{"formula": "OH adsorbed on Ir(211)", "case": "1.09 nm² surface supercell", "xc": "RPBE//rev-vdW-DF2", "remark": "at best metastable in rev-vdW-DF2; lies above a mixture of thinner and denser layers in rev-vdW-DF2", "average formation energy per adsorbate with respect to H2O and H2 gases, 7.3 adsorbates/nm² [eV]": 0.15, "average formation energy per adsorbate with respect to H2O and H2 gases, 9.1 adsorbates/nm² [eV]": 0.19}
{"formula": "one Mo atom on free-standing monolayer 1T-PtSe2 with two Se vacancies, one in each face and as close as they can be", "xc": "HSE06+rVV10 on r2SCAN+rVV10 geometries", "remark": "the same calculation in r2SCAN+rVV10 missed its lab check; a lower state that displaces an atom of the sheet isn't counted", "E_sheet + E_free atom − E_sheet+atom at the most stable site [eV]": 4.50, "ΔE at the most stable site, relative to an adatom on the defect-free sheet [eV]": -2.93}
{"formula": "Mn_6/ML-WS2 (ML = monolayer)", "case": "most stable structure located, not reacted with the substrate", "xc": "DFT-PBEsol", "remark": "the same calculation in r2SCAN+rVV10 missed its lab check", "average adatom–adatom binding energy per atom of the cluster, isolated-adatom reference (positive = attractive) [eV]": 1.43, "E_detach (one atom to an isolated adatom) [eV]": 2.17, "average energy per atom needed to remove all atoms of the cluster from the surface to vacuum as free atoms [eV]": 2.46, "energy cost of dividing into two surface-bound clusters with 3 and 3 atoms [eV]": 2.59}
{"formula": "amorphous SiO2 capped with amorphous HfO2", "case": "Si atom (bonded to 4 O at 1.57 to 1.62 Å; 5.8 Å into the amorphous SiO2 from the interface) in a stack", "xc": "DFT-HSE06", "remark": "one small model of the interface", "net charge on Si from ground-state IAO population analysis [e]": 1.84}